First-principles data

Formula & System & Method & Remark & Activation barrier from the separately adsorbed reactants [eV] \\
\hline
step in which adsorbed NH$_3$ and adsorbed F react to give adsorbed NH$_2$ and adsorbed HF on Ir(100) & - & r2SCAN+rVV10//rev-vdW-DF2 & the same calculation in rev-vdW-DF2 missed its lab check; a lower minimum lies just before the saddle & 0.91 \\
the reaction dmap* + HI* → Hdmap* + I* on Cu(111) & Hdmap: 1-dimethylamino-2-propanol, dmap: 1-dimethylamino-2-propoxide & RPBE//rev-vdW-DF2 & a lower path, on which other bonds change too, may exist & 0.51 \\
reaction Ru(CH3)Cp(CO)2* + O* → Ru(cyclo[CCHCHCHCH])(CH3)(CO)2* + OH* on Ru(0001) precovered with 10.1 O per nm² & 1.59 nm² cell & rev-vdW-DF2 & this method missed its lab check on clean surfaces' barriers & 1.34 \\
conversion of surface-bound WF$_6$ and AlH$_3$ into surface-bound WF$_5$ and AlH$_3$F on W(110) & - & optB88-vdW//rev-vdW-DF2 & the same calculation in rev-vdW-DF2 missed its lab check; an adsorbed state has a lower form, perhaps behind a barrier; the path may rise further; only an estimate, as no saddle converged & 0.21 \\